Calculated properties

rhodium aluminide (RhAl) (space group Pm-3m), suspended 0.81 nm diameter [111]-oriented nanowire, Al10Rh10 per period, 20 atoms in total by PBEsol on rescaled r2SCAN geometries → N(EF) 0.332 states/(eV atom)
TiN (space group Fm-3m), free-standing 1.91 nm thick (100) film, 9 atomic layers by r²SCAN → N(EF) 0.384 states/(eV atom)
CoSi2 (space group Fm-3m), free-standing 3.07 nm thick (111) film, 30 atomic layers, both faces Si-terminated and cut 0.77 Å above the next Co layer, with 8.2 N atoms/nm² adsorbed in an ordered layer on the top face by RPBE on rescaled r2SCAN geometries → DOS(EF) normalised by the number of atoms in the conductor 0.402 states/(eV atom)
dimolybdenum nitride (Mo2N) (space group I4_1/amd), random substitution of nitrogen by hydrogen, 12.0 defects per 100 lattice sites, i.e. 36% of the N sublattice by r2SCAN on PBEsol geometries (remark: the perfect host distorts too; even the perfect host changes shape in PBEsol, so it may not keep this structure) → N(EF) 0.50 states/(eV atom)
Al3Lu (space group Pm-3m), randomly placed Lu vacancies, 5.8 per 100 lattice sites, or 23% of the Lu sites by r2SCAN on PBEsol geometries → N(EF) 0.28 states/(eV atom)
ruthenium (Ru) (space group P6_3/mmc), suspended 0.99 nm diameter [0001]-oriented nanowire, 24-atom repeat unit by r²SCAN (remark: magnetic here, unlike the bulk, perhaps spuriously; functionals differ widely on its moments) → N(EF) 1.01 states/(eV atom)
Al8Mo3 (space group C2/m), randomly placed Mo vacancies, 6.1 per 100 lattice sites, or 22% of the Mo sites by r2SCAN on PBEsol geometries → N(EF) 0.23 states/(eV atom)
scandium trialuminide (Al3Sc) (space group Pm-3m), H atoms dispersed at random in the lattice interstices, 12.0 per 100 host lattice sites, initially placed at the site picked by a machine-learned interatomic potential by LDA on PBEsol geometries (remark: the interstitials may not be on their most stable site) → N(EF) 0.33 states/(eV atom)